DFT results

Compound & System & Theory & d$_{min}$(N_ads-Ta_surf) [Å] \\
\hline
C₆H₅NH₂ on a clean TaC(100) slab & coverage 0.78 per nm², intact & vdW-DF2 & 2.49 \\